| Compound | Space group | Functional | net spin moment [μ_B/atom] |
|---|---|---|---|
| Na2HgIn | No. 216 | r2SCAN+rVV10 | 0.00 |